At the PET-OMat-S (machine-learned potential) level, MgLu2S3 (space group P-3m1, no. 164) shows a C44 of 66.19 GPa, a ν_VRH of 0.271, a vL (polycrystal) of 4.726 km s⁻¹, a transverse sound velocity vt of the polycrystalline aggregate of 2.650 km s⁻¹ and a ΘD (elastic) of 328.7 K.

At the PET-OMat-S (machine-learned potential) level, Ir4ZnGa3 (space group R-3m, no. 166) shows a C44 of 90.87 GPa, a ν_VRH of 0.318, a vL (polycrystal) of 4.649 km s⁻¹, a transverse sound velocity vt of the polycrystalline aggregate of 2.402 km s⁻¹ and a ΘD (elastic) of 331.0 K.